DFT results

Formula; Theory; Remark; Result
Ti diffusion along the (11-24)[1-100] symmetric tilt grain boundary in hcp Ru; r2SCAN meta-GGA; this method missed its lab check; "activation energy Q for diffusion parallel to [1-100], incl. any defect formation 2.88 eV; activation energy Q for diffusion parallel to [22-4-3], incl. any defect formation 2.75 eV; change in diffusion activation energy from bulk to boundary (direction of lowest activation energy) -2.31 eV; activation enthalpy of s·δ·Dgb relative to volume diffusion, lowest-energy direction -2.68 eV"
Sn diffusion along the Σ3 (111)[1-10] symmetric tilt grain boundary in fcc Rh; DFT (PBEsol); the same calculation in r2SCAN missed its lab check; "activation energy Q for diffusion parallel to [1-10], incl. any defect formation 3.38 eV; activation energy Q for diffusion parallel to [11-2], incl. any defect formation 3.38 eV; change in diffusion activation energy from bulk to boundary (direction of lowest activation energy) -0.37 eV; activation enthalpy of s·δ·Dgb relative to volume diffusion, lowest-energy direction -0.40 eV"